{"formula": "La₄Pb₃", "sg": "I4̄3d, #220", "case": "r2SCAN-relaxed structure", "xc": "r²SCAN + Boltzmann transport with a constant mean free path", "remark": "this method missed its lab check; its Fermi surface is small, so slight doping could change this greatly; it has a gap, or nearly one, in some functional, so may be no metal; the mean Hall coefficient's sign depends on the scattering that is assumed; the bands' parts of the mean Hall coefficient nearly cancel, so unequal scattering could change even its sign", "ordinary weak-field Hall coefficient at 295 K (negative if electron-like) [×10⁻¹⁰ m³/C]": -134}
{"formula": "methylated a-SiO₂ representing SiOCH, with surface densities of 2.8 nm⁻² for Si-CH₃ and 1.4 nm⁻² for OH", "case": "tricarbonyl(trimethylenemethane)ruthenium adsorbed on a full inhibitor layer of (dimethylamino)trimethylsilane (bound by SiMe3(NMe2) + H* → SiC3H9* + C2H7N; 0.7 per nm²), cell footprint 1.45 nm²", "xc": "transition-state theory on ωB97M-V//r²SCAN+rVV10", "remark": "not checked against measurements; one patch of a glass that a learned potential made; the slab may have a lower form; with estimated vibrations", "log10 of the rate constant of molecular desorption in s⁻¹ (150 °C)": 12.0}
{"formula": "B₂Mo₂Ta", "sg": "P4/mbm, #127", "case": "r2SCAN-relaxed structure", "xc": "LAK", "product ρλ of resistivity and mean free path (constant mean free path, along a) [×10⁻¹⁶ Ω m²]": 10.4, "product ρλ of resistivity and mean free path (constant mean free path, along c) [×10⁻¹⁶ Ω m²]": 10.5, "product ρλ of resistivity and mean free path (constant mean free path, from the conductivity's mean over directions) [×10⁻¹⁶ Ω m²]": 10.4}
{"formula": "gas-phase DI process e⁻ + GaCl(NH₃) → 2e⁻ + GaCl⁺ + NH₃", "xc": "B2GP-PLYP-D3(BJ)//ωB97X-D3(BJ)", "remark": "not checked against measurements", "thermochemical threshold energy at 0 K [eV]": 10.23}
{"formula": "polar orthorhombic (Pca21) HfO2 with Al on 6.25% of the cation sites and Nb on 6.25% of the cation sites", "case": "stress-free, one quasi-random Hf28Al2Nb2O64 cell", "xc": "HSE06 hybrid DFT", "remark": "not checked against measurements", "mean optical permittivity": 4.44}
{"formula": "neutral Cs atom interacting with a neutral Os atom in vacuum", "case": "different orbitals for different spins, lowest state found", "xc": "scalar-relativistic r²SCAN", "net number of unpaired spins (1.5 Å apart)": 1, "net number of unpaired spins (1.6 Å apart)": 1, "net number of unpaired spins (1.8 Å apart)": 1, "net number of unpaired spins (2 Å apart)": 1, "net number of unpaired spins (2.2 Å apart)": 3, "net number of unpaired spins (2.4 Å apart)": 3}
{"formula": "reaction MoH(EtCp)* → Mo(EtCp)* + H* on Mo(110)", "xc": "r²SCAN+rVV10//rev-vdW-DF2", "remark": "this method puts whole depositions too far uphill", "reaction energy (each species adsorbed separately) [eV]": 0.04}
{"formula": "polar Pca2₁ Hf₀.₅Zr₀.₅O₂ containing Ca on 3.12% of cation sites together with compensating O-site vacancies on 1.56% of O sites", "case": "uniform cation-plane-crossing switching path through Pbcm (oxygen crosses), (111) film, ε_biax = +1%, one quasirandom Zr₁₆Hf₁₅CaO₆₃ cell", "xc": "r2SCAN meta-GGA", "remark": "not checked against measurements", "switching barrier [meV per formula unit]": 164.6, "energy of the reversed state relative to the start, with the dopants left in place [meV per formula unit]": 0.0, "spontaneous polarization (half the charge switched along c) [μC/cm²]": 68.6}
{"formula": "(2×1) Si(100) with H on every dimer atom, one each", "case": "etch step (*Ge)2(*GeH)SiH + HCl(g) → (*Ge)2SiHCl + *GeH2 (HCl breaking the Si-Ge dimer bond; Ge in place of three of the site's Si neighbours), simulation cell with a 1.18 nm² cross-section parallel to the surface", "xc": "r²SCAN+rVV10", "remark": "this method missed its lab check on barriers", "activation barrier (from the adsorbed state) [eV]": 1.31, "transition-state energy (relative to the separated reactants) [eV]": 1.18, "reverse barrier [eV]": 2.01, "overall barrier (largest rise from any state to a later one) [eV]": 1.31}
{"formula": "oxygen vacancy (V_O) in amorphous indium gallium zinc oxide with In:Ga:Zn = 10:1:1", "case": "simulation cell of 177 atoms, sample ID 2", "xc": "r2SCAN meta-GGA", "remark": "a learned potential made the glass; not checked against measurements", "long-range migration barrier from the deepest site (charge +2) [eV]": 1.23}
{"formula": "Al adatom on Al-terminated L12 Al3Sc(110)", "case": "most stable termination, unreconstructed", "xc": "r2SCAN meta-GGA", "remark": "not checked against measurements", "effective formation energy (against the bulk, stoichiometric crystal at 300 °C) [eV]": 0.21}
{"formula": "neutral V atom interacting with a neutral Ru atom in vacuum", "case": "lowest state found, referenced to the free atoms", "xc": "scalar-relativistic PBE0", "remark": "not checked against measurements", "interaction energy (1.2 Å apart) [eV]": 30.49, "interaction energy (1.3 Å apart) [eV]": 15.36, "interaction energy (1.4 Å apart) [eV]": 6.341, "interaction energy (1.5 Å apart) [eV]": 1.299, "interaction energy (1.6 Å apart) [eV]": -1.311, "interaction energy (1.8 Å apart) [eV]": -2.812}
{"formula": "Co in place of one Ru atom 2.1 Å below the Ru(0001) surface", "xc": "RPBE on rescaled rev-vdW-DF2 geometries", "remark": "the same calculation in rev-vdW-DF2 missed its lab check on pure metals; its moment differs between functionals, so its structure may too", "substitution energy (Co taken from ferromagnetic solid Co, Ru returned to solid Ru) [eV]": 0.39}
{"formula": "bare Co(0001)", "case": "reaction Ru(tmm)(CO)3 → Ru(tmm)(CO)2* + CO* (Ru(tmm)(CO)3 = tricarbonyl(trimethylenemethane)ruthenium) at a full inhibitor layer of butanethiol (bound by BuSH → C4H9S* + ½ H2; 6.1 per nm²), less one molecule per cell,, 1.47 nm² cell", "xc": "optB88-vdW//r²SCAN+rVV10", "remark": "not checked against measurements; a spectator ligand has slipped on or left its metal", "reaction energy (from the separated reactants to the adsorbed products) [eV]": 0.51}
{"formula": "aluminum (Al)", "sg": "Fm3̄m, #225", "case": "brittle cleavage along a (111) sheet of Sc solutes occupying Al lattice sites, 3.63 Sc atoms/nm² (1 per 4 primitive surface cells), charge-neutral supercell, cleaved between atomic layers 2.30 Å apart, Sc on the relaxed cleavage surface", "xc": "r2SCAN meta-GGA", "Bader charge of Sc [e]": 1.28, "shortest Sc-Al distance [Å]": 2.821, "height of Sc above the outermost host atom [Å]": 0.06}
{"formula": "elementary step Ir(CH₂CHCH₂)₂(CH₂CHCH)* → Ir(CH₂CHCH₂)₂* + CH₂CHCH* on IrAl(110) with mixed Al/Ir termination", "xc": "rev-vdW-DF2", "remark": "this method puts whole depositions too far uphill; a bond is so stretched that an adsorbate may be little more than its pieces", "reaction energy (each species adsorbed separately) [eV]": 0.11}